Computed values

Formula; Space group; System; Functional; Remark; Formation energy [eV per atom]; observed
Ti5FeN6; C2/m; -; HSE06; "not the ground state; doubtful: it includes the strain energy of another functional's geometry"; -1.56; -
hexagonal PbCdEu; P6₃mc; -; PET-OMat-S (machine-learned potential); -; -0.46; -
monoclinic GaInBP₃; Cm; -; PBEsol; -; -0.18; -
hexagonal In₃Rh₂La₃; P6̄2m; -; r2SCAN; -; -0.72; -
NaAgZnCdIn2S6; Pm; -; PBEsol; -; -0.64; -
ZrTi2SnSe8; P2/m; sheet, 1 layer; r²SCAN+D3(BJ); -; -1.01; -
cubic Pt₃NiRh₄Ge₄; P4̄3m; -; r2SCAN; -; -0.45; -
rhombohedral CoSe; R3̄m; -; HSE06; doubtful: it includes the strain energy of another functional's geometry; 0.19; CoSe (P63/mmc): formation enthalpy = -14.6 kcal/mol (298 K)
Cs2K2CdAsP; R3m; -; SevenNet-l3i5 (machine-learned potential); -; -0.40; -
tetragonal CoMnS₂; P4̄m2; -; TM; doubtful: it includes the strain energy of another functional's geometry; -0.52; -
hexagonal In₃AuCa₃Ge₂; P6̄2m; -; MS2; doubtful: it includes the strain energy of another functional's geometry; -0.61; -
hexagonal MnFrBr₃; P6₃/mmc; -; MS1; "not the ground state; doubtful: it includes the strain energy of another functional's geometry"; -1.46; -